Computed values

PBEsol gives the band of the Si-O stretch of OH bonded to Si (the lower in wavenumber of 2 such; 2 modes per cell) at the reacting site after the step O-Ru(C5H5)(CO)2* + H2O → O-Ru(OH)(CO)2* + CpH (earlier: RuCpEt(CO)2 binds at O-H and loses Et as C2H6) on α-cristobalite SiO₂(101) surface with 4.9 single silanol groups per nm² (1.6 nm² cell) (remark: not checked against measurements; the product may have lower forms) an IR intensity per cell with the field normal to the surface of 85 km/mol.